Computed values

DD-r²SCANH run on Cs2KMoF6 (Fm-3m) finished: max. atomic spin moment m_s = 2.636 μB
PBEsol+U run on monoclinic GdSbO4 (No. 13) finished: max. atomic spin moment m_s = 6.848 μB
PBEsol run on triclinic K2H4CoSe2O10 (No. 2), at the lattice parameters of K2H4CoS2O10 finished: max. atomic spin moment m_s = 2.561 μB, median optical excitation energy = 8.243 eV
PBEsol+SOC run on trigonal Sm6O6TeS2 (No. 162) finished: max. atomic spin moment m_s = 5.022 μB, maximum magnitude of the site-projected orbital moment = 1.971 μB